Computed values

According to ωB97X-D3(BJ), the TS of the ligand exchange ReF6(g) + BH3(g) → ReHF5(g) + BH2F(g) (doublet path, step 2 of 2) has a B-F internuclear distance for the bond formed in going from reactants to products of 1.37 Å and a Mayer bond index of the B-F bond that the reaction creates of 0.97.

At the ωB97X-D3(BJ) level, the post-reaction complex for the gas-phase ligand metathesis RuF5 + BCl3 → RuClF4 + BCl2F (quartet spin state) shows a B-F internuclear distance for the bond formed in going from reactants to products of 1.37 Å and a Mayer bond index of the B-F bond that the reaction creates of 0.95.

At the ωB97X-D3(BJ) level, the product complex of the gas-phase ligand exchange RuHF4 + BH3 → RuH2F3 + BH2F (quartet) shows a B-F internuclear distance for the bond formed in going from reactants to products of 1.54 Å and a Mayer bond index of the B-F bond that the reaction creates of 0.64.